First-principles data

Calculations on InPd2 (Pnma, no. 62) with r²SCAN yield a crystallographic density Dx of 10.97 g/cm^3, an energy above the lowest-energy combination of other phases of -10 meV/atom, an atomisation energy per atom of 4.09 eV per atom and a DOS at EF of 0.42 per eV per atom.

With r2SCAN+rVV10, we obtain for InLi5Se4 (P21/m, no. 11) a crystallographic density Dx of 3.83 g/cm^3, an energy above the lowest-energy combination of other phases of 32 meV/atom and an atomisation energy per atom of 3.38 eV per atom.

Calculations on RuB (P-6m2) with r²SCAN yield a crystallographic density Dx of 9.24 g/cm^3, an energy above the lowest-energy combination of other phases of -58 meV/atom, an atomisation energy per atom of 6.60 eV per atom and a DOS at EF of 0.25 per eV per atom.

With HSE06, we obtain for GdCa2O3 (P-3m1, no. 164) a crystallographic density Dx of 5.65 g/cm^3 and an energy above the lowest-energy combination of other phases of 109 meV/atom.

Calculations on YCsF4 (Cmcm, no. 63) with r²SCAN yield a crystallographic density Dx of 3.74 g/cm^3, an energy above the lowest-energy combination of other phases of 47 meV/atom and an atomisation energy per atom of 5.34 eV per atom.

Calculations on GeI2Cl (C2/m, no. 12) with r2SCAN+rVV10 yield a crystallographic density Dx of 3.90 g/cm^3, an energy above the lowest-energy combination of other phases of 21 meV/atom and an atomisation energy per atom of 2.62 eV per atom.

With r2SCAN+rVV10, we obtain for In31CrP32 (Cmm2, no. 35) a crystallographic density Dx of 4.72 g/cm^3, an energy above the lowest-energy combination of other phases of 26 meV/atom and an atomisation energy per atom of 3.45 eV per atom.

Calculations on beta-Ga2O3 (C2/m, no. 12) with r²SCAN yield a crystallographic density Dx of 5.93 g/cm^3, an energy above the lowest-energy combination of other phases of -335 meV/atom and an atomisation energy per atom of 4.93 eV per atom. In the lab, it shows a density of 5.88 g/cm³ (β, X-ray density) and a cohesive energy of 4.94 eV per atom (heats of formation).

With r²SCAN, we obtain for rock-salt BiLa a crystallographic density Dx of 7.82 g/cm^3, an atomisation energy per atom of 4.42 eV per atom and a DOS at EF of 0.066 per eV per atom.

With r2SCAN+U, we obtain for CrFeO3 (R-3, no. 148) a crystallographic density Dx of 5.21 g/cm^3 and an energy above the lowest-energy combination of other phases of 5 meV/atom. Experiment gives CrFeO3 (R-3c) a density of 5 g/cm³.

Calculations on In3CuSm2 (P3m1, no. 156) with r²SCAN yield a crystallographic density Dx of 7.96 g/cm^3, an energy above the lowest-energy combination of other phases of 4 meV/atom and a DOS at EF of 0.14 per eV per atom.

With r²SCAN, we obtain for Zr6GaN4 (Cmcm, no. 63) a crystallographic density Dx of 7.10 g/cm^3, an energy above the lowest-energy combination of other phases of 46 meV/atom, an atomisation energy per atom of 6.66 eV per atom and a DOS at EF of 0.43 per eV per atom.

With r2SCAN+rVV10, we obtain for Zn5TeSe4 (I-4, no. 82) a crystallographic density Dx of 5.45 g/cm^3, an energy above the lowest-energy combination of other phases of 10 meV/atom and an atomisation energy per atom of 2.93 eV per atom.

With r²SCAN, we obtain for Cu2GeTeS2 (Cc, no. 9) a crystallographic density Dx of 5.20 g/cm^3, an energy above the lowest-energy combination of other phases of 22 meV/atom and an atomisation energy per atom of 3.60 eV per atom.

Calculations on Gd2B4O9 (P-1) with r²SCAN yield a crystallographic density Dx of 5.87 g/cm^3, an energy above the lowest-energy combination of other phases of -4 meV/atom and an atomisation energy per atom of 6.96 eV per atom.

With r²SCAN, we obtain for In5NiPu (P4/mmm, no. 123) a crystallographic density Dx of 9.24 g/cm^3, an energy above the lowest-energy combination of other phases of -13 meV/atom, an atomisation energy per atom of 3.20 eV per atom and a DOS at EF of 0.47 per eV per atom.

With optB88-vdW, we obtain for 1T-CrSe2 a crystallographic density Dx of 5.68 g/cm^3, an energy above the lowest-energy combination of other phases of -9 meV/atom and a DOS at EF of 0.59 per eV per atom.

With r2SCAN+rVV10, we obtain for CrY3C3 (Cmcm, no. 63) a crystallographic density Dx of 5.22 g/cm^3, an energy above the lowest-energy combination of other phases of -15 meV/atom, an atomisation energy per atom of 6.14 eV per atom and a DOS at EF of 0.32 per eV per atom.

Calculations on AlYGe (Cmcm, no. 63) with r²SCAN yield a crystallographic density Dx of 5.15 g/cm^3, an energy above the lowest-energy combination of other phases of -28 meV/atom, an atomisation energy per atom of 4.59 eV per atom and a DOS at EF of 0.26 per eV per atom.

With r²SCAN, we obtain for Ti2SrAs2O (P4/mmm, no. 123) a crystallographic density Dx of 5.05 g/cm^3, an energy above the lowest-energy combination of other phases of 33 meV/atom, an atomisation energy per atom of 5.05 eV per atom and a DOS at EF of 0.33 per eV per atom.

Calculations on GaI3O9 (P63, no. 173) with r2SCAN+rVV10 yield a crystallographic density Dx of 5.34 g/cm^3, an energy above the lowest-energy combination of other phases of -43 meV/atom and an atomisation energy per atom of 3.22 eV per atom.

With r²SCAN, we obtain for ZnNdGe (P63/mmc, no. 194) a crystallographic density Dx of 7.18 g/cm^3, an energy above the lowest-energy combination of other phases of -85 meV/atom and a DOS at EF of 0.30 per eV per atom.

Calculations on LuFe2 (P63/mmc) with r²SCAN yield a crystallographic density Dx of 10.06 g/cm^3, an energy above the lowest-energy combination of other phases of 20 meV/atom, an atomisation energy per atom of 4.60 eV per atom and a DOS at EF of 0.97 per eV per atom.

Calculations on CuHfGe2 (P4/nmm, no. 129) with r²SCAN yield a crystallographic density Dx of 9.99 g/cm^3, an energy above the lowest-energy combination of other phases of -5 meV/atom, an atomisation energy per atom of 4.94 eV per atom and a DOS at EF of 0.36 per eV per atom.